Within DFT (PBEsol), the band of the La-O stretch of O bonded to Hf and La (mixed with the skeletal bend at Hf bonded to three N and O; 2 modes per cell) at the reacting site after the step La-O-H* + Hf(NMe2)4 → La-O-Hf(NMe2)3* + HNMe2 (earlier: LaCp3 binds at O-H and loses Cp as CpH, then H2O replaces the grafted group's Cp with OH, releasing CpH (twice)) on SiO₂(101) (α-cristobalite, 4.9 single silanols/nm²) (1.6 nm² supercell) (remark: not checked against measurements; another conformer than in r2SCAN+rVV10; other bonds also changed, which the equation doesn't show; the product may have lower forms; less sure, as it couples to atoms that were held; rough, from few k-points) is found to have an infrared intensity (per cell, summed over both in-plane directions) of 420 km/mol.
Within rev-vdW-DF2, the band of the symmetric N-H stretch of hydrogen-bonded NH2 bonded to Si (one mode per cell) at the reacting site before the step N-H* + Hf(NMe2)4 → N-Hf(NMe2)3* + HNMe2 on a-Si₃N₄ surface (4.3 NH₂ nm⁻², 4.3 NH nm⁻²) (1.2 nm² supercell) (remark: not checked against measurements; one small patch, and a learned potential made the glass) is found to have an infrared intensity (per cell, field normal to the surface) of 2.0 km/mol.